Hg2ZnTe3 (Cc), Al on Zn's site, in the growth that favours it most by r2SCAN+rVV10 with HSE06 band edges (remark: further charges may be stable) → charge-state +1 formation energy (E_F at the VB maximum) -0.41 eV, charge-state 0 formation energy (E_F at the VB maximum) 0.25 eV
tetragonal CuAlSnSe4 (copper aluminum tin selenide) (I-4), Sn-site vacancy (V(Sn)), defect formation energy minimized over growth conditions by r2SCAN+rVV10 with HSE06 band edges (remark: further charges may be stable) → midgap formation energy 1.43 eV
tetragonal AgCuZnSnTe4 (I-4), (001) surface plane, terminated by half a layer of Te, with AgCu beneath and, on the other side, terminated by half a layer of Te, with ZnSn beneath by r2SCAN+rVV10 → average surface energy of the two slab faces 0.59 J m⁻², mean tensile surface stress averaged over in-plane directions 0.3 N/m
monoclinic CaV2O4 (calcium vanadium oxide) (P21/c), (010) surface plane, O-terminated, with O and Ca beneath, from the bulk band edges by r2SCAN+U → VBM depth below vacuum 4.37 eV
Ag2CuTaTe4 (P-42m), (110) surface, ending in half a plane of Ag2Te2 over CuTaTe2, from the bulk band edges by r2SCAN+rVV10 → VBM depth below vacuum 4.41 eV
hexagonal ErSi2 (erbium silicide) (P6/mmm), (0001) surface plane, terminated by half a layer of Si, with Er beneath by DFT-r2SCAN → half the trace of the surface stress tensor (tensile positive) 1.8 N/m
tetragonal CaCuSF (P4/nmm), La replacing Ca (La(Ca)), defect formation energy minimized over growth conditions by r2SCAN with HSE06 band edges (remark: further charges may be stable) → midgap formation energy 1.03 eV
tetragonal La3Si6N11 (P4bm), (111) surface plane, terminated by 2 N, with 2 Si beneath, from the bulk band edges by DFT-HSE06 → electron affinity (EA) 2.03 eV
Sc2(CN2)3 (R-3c), S on N's site by DFT-HSE06 → (+/-) charge transition level above the VBM 3.34 eV, (+/-) charge transition level below the CBM 1.33 eV, (-/2-) charge transition level above the VBM 4.48 eV, (-/2-) charge transition level below the CBM 0.19 eV
tetragonal intermetallic SrCa15 (P4/mmm), (001) surface plane, terminated by 2 Ca, with SrCa beneath by DFT-r2SCAN → work function 2.76 eV
trigonal SrCa2P2 (strontium calcium phosphide) (P-3m1), (0001) surface plane, Ca-terminated, with P beneath, from the bulk band edges by DFT-HSE06 → electron affinity (EA) 0.80 eV
Si, substitutional N adjacent to substitutional Sb (N(Si)–Sb(Si)) by DFT-r2SCAN → pairing energy (> 0 is attractive) for N(Si)′ + Sb(Si)• ⇌ (N(Si)-Sb(Si))× 1.42 eV